Computed values

Si (elemental silicon) in Fd-3m, ordered substitutional alloy with As occupying 1/16 of the Si sites, neutral Si15As cell of symmetry F-43m, in shear on (111) along [11-2], other stresses relaxed / r2SCAN / strain energy (at 1.4% shear strain) 0.5 meV/atom / strain energy (at 3.5% shear strain) 3.0 meV/atom / strain energy (at 7% shear strain) 10.9 meV/atom / strain energy (at 10.5% shear strain) 23.3 meV/atom / strain energy (at 14% shear strain) 40.6 meV/atom / strain energy (at 17.5% shear strain) 63.2 meV/atom
SiC (carborundum) in P63mc, 4H polytype, in tension along [10-11], other stresses relaxed / r2SCAN / strain energy (at 15% tensile strain) 271.1 meV/atom / strain energy (at 17.5% tensile strain) 350.8 meV/atom / strain energy (at 19.1% tensile strain) 404.1 meV/atom / strain energy (at 20% tensile strain) 433.0 meV/atom
NiAl (nickel monoaluminide) in Pm-3m, in tension along [110], other stresses relaxed / r2SCAN / strain energy (at 1% tensile strain) 0.8 meV/atom / strain energy (at 2.5% tensile strain) 5.1 meV/atom / strain energy (at 5% tensile strain) 20.0 meV/atom / strain energy (at 7.5% tensile strain) 43.6 meV/atom
C (carbon) in P63/mmc, graphitic structure, in shear on (0001) along [2-1-10], other stresses relaxed / r²SCAN+rVV10 / strain energy (at 1.4% shear strain) 0.0 meV/atom / strain energy (at 3.5% shear strain) 0.1 meV/atom / strain energy (at 7% shear strain) 0.5 meV/atom / strain energy (at 8.8% shear strain) 0.8 meV/atom / strain energy (at 10.1% shear strain) 1.0 meV/atom / strain energy (at 10.5% shear strain) 1.1 meV/atom
AlN (aluminium nitride) in P63mc, ordered substitutional alloy with Ga occupying 1/2 of the Al sites, wurtzite structure, neutral AlGaN2 cell of symmetry P3m1, Ga fills whole (0001) planes, in shear on (10-10) along [-12-10], other stresses relaxed / r2SCAN / strain energy (at 1.4% shear strain) 0.8 meV/atom / strain energy (at 3.5% shear strain) 5.2 meV/atom / strain energy (at 7% shear strain) 20.5 meV/atom / strain energy (at 10.5% shear strain) 45.2 meV/atom / strain energy (at 14% shear strain) 78.4 meV/atom / strain energy (at 17.5% shear strain) 118.6 meV/atom
RhAl (rhodium aluminide) in Pm-3m, in shear on (112) along [-1-11], other stresses relaxed / r2SCAN / strain energy (at 21% shear strain) 111.3 meV/atom / strain energy (at 24.5% shear strain) 145.6 meV/atom / strain energy (at 28% shear strain) 183.0 meV/atom / strain energy (at 31.5% shear strain) 223.0 meV/atom / strain energy (at 35% shear strain) 263.6 meV/atom / strain energy (at 38.5% shear strain) 303.8 meV/atom
GaN (gallium(III) nitride) in P63mc, ordered substitutional alloy with Al occupying 1/4 of the Ga sites, wurtzite structure, neutral Ga3AlN4 cell of symmetry P3m1, Al fills whole (0001) planes, in shear on (10-10) along [-12-10], other stresses relaxed / r2SCAN / strain energy (at 1.4% shear strain) 0.8 meV/atom / strain energy (at 3.5% shear strain) 5.0 meV/atom / strain energy (at 7% shear strain) 20.1 meV/atom / strain energy (at 10.5% shear strain) 44.5 meV/atom / strain energy (at 14% shear strain) 77.3 meV/atom / strain energy (at 17.5% shear strain) 117.3 meV/atom
CdTe (cadmium(II) telluride) in F-43m, in tension along [100], other stresses relaxed / r2SCAN / strain energy (at 30% tensile strain) 290.5 meV/atom
Mo (molybdenum) in Im-3m, in hydrostatic tension / r2SCAN / strain energy (at 0.8% mean linear strain) 7.4 meV/atom / strain energy (at 2% mean linear strain) 44.6 meV/atom / strain energy (at 4% mean linear strain) 168.1 meV/atom
Ga2O3 (gallia) in C2/m, β-gallia-type structure, axes b < c < a, β = 104°, in biaxial tension in (001), equal strains in the plane, free along its normal / r2SCAN / strain energy (at 0.8% biaxial strain) 1.4 meV/atom / strain energy (at 2% biaxial strain) 9.0 meV/atom / strain energy (at 4% biaxial strain) 36.4 meV/atom
SiO2 (silicon dioxide) in P3121, α-quartz structure, in compression along [2-1-10], other stresses relaxed / r2SCAN / strain energy (at 0.8% compressive strain) 0.2 meV/atom / strain energy (at 2% compressive strain) 1.3 meV/atom / strain energy (at 4% compressive strain) 5.1 meV/atom / strain energy (at 6% compressive strain) 11.7 meV/atom / strain energy (at 8% compressive strain) 21.4 meV/atom / strain energy (at 10% compressive strain) 34.1 meV/atom
CoSi2 (cobalt disilicide) in Fm-3m, fluorite-type structure, in shear on (001) along [100], other stresses relaxed / r2SCAN (remark: past the first instability in r2SCAN) / strain energy (at 10.5% shear strain) 37.4 meV/atom / strain energy (at 14% shear strain) 61.0 meV/atom / strain energy (at 15.8% shear strain) 73.8 meV/atom / strain energy (at 17.5% shear strain) 87.0 meV/atom / strain energy (at 21% shear strain) 115.8 meV/atom / strain energy (at 24.5% shear strain) 148.9 meV/atom
TiN in Fm-3m, in compression along [111], other stresses relaxed / r2SCAN / strain energy (at 21% compressive strain) 602.4 meV/atom / strain energy (at 22% compressive strain) 651.2 meV/atom
LiNbO3 in R3c, LiNbO3-type structure, in biaxial tension in (10-10), equal strains in the plane, free along its normal / r2SCAN / strain energy (at 0.8% biaxial strain) 0.9 meV/atom / strain energy (at 2% biaxial strain) 6.0 meV/atom / strain energy (at 4% biaxial strain) 22.9 meV/atom / strain energy (at 5% biaxial strain) 34.7 meV/atom / strain energy (at 6% biaxial strain) 48.0 meV/atom / strain energy (at 6.4% biaxial strain) 53.8 meV/atom
MoSi2 in I4/mmm, C11b structure, in biaxial tension in (001), equal strains in the plane, free along its normal / r2SCAN / strain energy (at 12% biaxial strain) 440.1 meV/atom / strain energy (at 14% biaxial strain) 563.4 meV/atom / strain energy (at 16% biaxial strain) 689.4 meV/atom / strain energy (at 18% biaxial strain) 814.9 meV/atom
TaN (tantalum mononitride) in P-6m2, WC-type structure, in shear on (11-22) along [-1-123], other stresses relaxed / r2SCAN / strain energy (at 1.4% shear strain) 2.0 meV/atom / strain energy (at 3.5% shear strain) 12.5 meV/atom / strain energy (at 7% shear strain) 51.1 meV/atom / strain energy (at 10.5% shear strain) 116.7 meV/atom / strain energy (at 14% shear strain) 209.6 meV/atom / strain energy (at 17.5% shear strain) 329.5 meV/atom
Ta (tantalum metal) in Im-3m, in tension along [221], other stresses relaxed / r2SCAN (remark: past the first instability in r2SCAN) / strain energy (at 22.5% tensile strain) 324.1 meV/atom / strain energy (at 25% tensile strain) 385.0 meV/atom / strain energy (at 27.5% tensile strain) 448.3 meV/atom / strain energy (at 30% tensile strain) 512.5 meV/atom / strain energy (at 32.5% tensile strain) 575.7 meV/atom / strain energy (at 35% tensile strain) 635.8 meV/atom
ZrO2 (zirconium oxide) in P42/nmc, tetragonal structure, in shear on (010) along [001], other stresses relaxed / r2SCAN / strain energy (at 1.4% shear strain) 0.2 meV/atom / strain energy (at 2.4% shear strain) 0.6 meV/atom / strain energy (at 3% shear strain) 0.8 meV/atom / strain energy (at 3.5% shear strain) 1.1 meV/atom / strain energy (at 4.4% shear strain) 1.5 meV/atom / strain energy (at 5.2% shear strain) 2.0 meV/atom
LiTaO3 (lithium metatantalate) in R3c, LiNbO3-type structure, in hydrostatic tension / r2SCAN / strain energy (at 0.8% mean linear strain) 2.0 meV/atom / strain energy (at 2% mean linear strain) 13.2 meV/atom / strain energy (at 4% mean linear strain) 48.5 meV/atom / strain energy (at 4.5% mean linear strain) 59.4 meV/atom / strain energy (at 5% mean linear strain) 70.8 meV/atom / strain energy (at 5.4% mean linear strain) 79.5 meV/atom
CaF2 in Fm-3m, fluorite-type structure, in tension along [100], other stresses relaxed / r2SCAN (remark: past the first instability in r2SCAN) / strain energy (at 57.5% tensile strain) 1354.9 meV/atom / strain energy (at 60% tensile strain) 1444.2 meV/atom
InP (indium(III) phosphide) in F-43m, ordered substitutional alloy with S occupying 1/8 of the P sites, neutral In8P7S cell of symmetry F-43m, in shear on (111) along [11-2], other stresses relaxed / r2SCAN / strain energy (at 42% shear strain) 144.7 meV/atom / strain energy (at 43.9% shear strain) 154.3 meV/atom / strain energy (at 45.5% shear strain) 162.3 meV/atom / strain energy (at 47.2% shear strain) 170.8 meV/atom / strain energy (at 49% shear strain) 178.7 meV/atom
RuAl (ruthenium monoaluminide) in Pm-3m, in uniaxial strain normal to (111), lateral lattice held / r2SCAN (remark: run without spin, though a magnetic state lies lower at the highest stress) / strain energy (at 1.2% tensile strain) 2.2 meV/atom / strain energy (at 3% tensile strain) 13.5 meV/atom / strain energy (at 6% tensile strain) 49.5 meV/atom / strain energy (at 9% tensile strain) 102.5 meV/atom / strain energy (at 12% tensile strain) 167.6 meV/atom / strain energy (at 15% tensile strain) 241.0 meV/atom
Cu (copper) in Fm-3m, in compression along [111], other stresses relaxed / r2SCAN / strain energy (at 12% compressive strain) 129.1 meV/atom
Rh in Fm-3m, in tension along [111], other stresses relaxed / r2SCAN (remark: run without spin, though a magnetic state lies lower at the highest stress) / strain energy (at 1% tensile strain) 2.0 meV/atom / strain energy (at 2.5% tensile strain) 12.0 meV/atom / strain energy (at 5% tensile strain) 45.1 meV/atom / strain energy (at 7.5% tensile strain) 94.6 meV/atom